We ran DFT-PBEsol on a zinc dopant on a silver site (Zn_Ag) in Heusler ScAg2In (substituted fraction x = 1/16) and found that its energy of substitution is 0.04 eV. We ran PBEsol+DMFT on a manganese dopant on an iron site (Mn_Fe) (site 1 of 3) in Fe3Co2Ni3 [#99] (16.7% Mn substitution) and found that its largest long-lived d-shell local moment in the paramagnetic state is 2.053 μB and its max. d-shell μ_inst is 2.492 μB. We ran DFT-PBEsol on Rb2In3 [I4/mmm] and found that its formation energy per atom is -0.16 eV atom⁻¹. When Ca2ScAl2Se6 [C2] is calculated with DFT-PBEsol, the formation energy per atom is -1.36 eV atom⁻¹. When Zr substituting for U in U2N3 [P-3m1] (1 in 12) is calculated with rVV10, the DOS within ~0.4 eV of E_F is 1.137 states/eV per atom, the spin polarization P close to the Fermi level is 75.29 %, the total spin moment m_s of the cell is 16 μB and the maximum atom-resolved spin moment is 1.209 μB. We ran DFT (LDA) on Fe4RuSi7 [Amm2] (far pair) and found that its DOS within ~0.4 eV of E_F is 0.624 states/eV per atom. When a nickel dopant on a hafnium site (Ni_Hf) in cubic hafnium(IV) nitride [#220] (substituted fraction x = 1/12) is calculated with optB88-vdW (remark: doubtful: the moment doesn't fit the electron count, so bands are partly filled on this k-mesh), the total spin moment m_s of the cell is 1.252 μB and the maximum atom-resolved spin moment is 0.659 μB. We ran DFT-PBEsol on the (001) surface of foordite (tin niobate) (5.6 Å thick layer) (remark: doubtful: the cells may differ in a second way, such as a distortion that only some of them made, so their differences needn't come from the stated change) and found that its theoretical smallest direct gap is 2.931 eV. When Ti4AgAu5 [Cmmm] is calculated with MACE-MPA-0 (machine-learned potential), the formation energy per atom is -0.30 eV atom⁻¹. We ran DFT-r2SCAN on Re substituting for Mn (site 2 of 3) in TaMn5Al4 [P4/mmm] (1 in 20) (remark: doubtful: the cells may be in different spin or electronic states, so their differences needn't come from the stated change) and found that its energy of substitution is -0.53 eV. When CoSn4(110) surface [#68] (8.2 Å thick layer) is calculated with HSEsol, the DOS within ~0.2 eV of E_F is 0.415 states/eV per atom. When Pt3Ge2Si2 [C2/m] is calculated with DFT-r2SCAN, the formation energy per atom is -0.47 eV atom⁻¹. We ran DFT (LDA) on neutral aluminum on the platinum site (Al_Pt) in PtNiAl2 [#119] (supercell size: 36 atoms, reference: pure elements) (remark: doubtful: it includes the strain energy of another functional's geometry) and found that its formation enthalpy is 1.61 eV. We ran DFT (LDA) on AuSb2F12 [#2] (remark: doubtful: a missing or small moment may come from starting with too little spin, or none) and found that its DOS within ~0.4 eV of E_F is 0.184 states/eV per atom. When LaScNi2Ga2 [#164] is calculated with DFT-HSE06 (remark: doubtful: it includes the strain energy of another functional's geometry), the formation energy per atom is -0.64 eV atom⁻¹. We ran GW (G0W0@r2SCAN) on NaCa2AgBr6 [#146] and found that its theoretical largest E_g near the Fermi energy is 5.418 eV and its theoretical energy of the lowest unoccupied state relative to the highest occupied state is 5.418 eV. We ran DFT-HSE06 on Zn5In2Te4Se4 [#5] and found that its average nearest-neighbor distance around Se (CN = 3) is 2.530 Å and its average nearest-neighbor distance around Te (CN = 3) is 2.669 Å. We ran PET-OMat-S (machine-learned potential) on Pb4Sn4S4Te3Se [#8] and found that its Debye temperature Θ_D from the average sound velocity is 159.8 K. We ran DFT-PBEsol on W substituting for Sc in ScCu2Al [Fm-3m] (1 in 8) and found that its energy of substitution is 2.23 eV. We ran DFT (LDA) on a cobalt dopant on a copper site (Co_Cu) in Ti3CuAl2 [#10] (substituted fraction x = 1/4) and found that its DOS within ~0.4 eV of E_F is 0.990 states/eV per atom. We ran DFT-HSE06 on Pb3Hg3SeS5 [#8] and found that its theoretical bandgap energy is 1.56 eV. We ran DFT-r2SCAN on a thin film exposing the (001) face of Au3In (approximately 10 Å thick, with Sb on the outermost In sites) and found that its vacuum work function is 4.63 eV. When a thin film exposing the (110) face of MgLaYAl (thickness t ≈ 8 Å) is calculated with mBEEF, the vacuum work function is 3.63 eV. When ordered Mg1.5Zn4.5Al [#71] is calculated with MACE-MPA-0 (machine-learned potential) (remark: without LO-TO splitting), the highest-frequency Γ mode without LO–TO splitting is 254 cm⁻¹.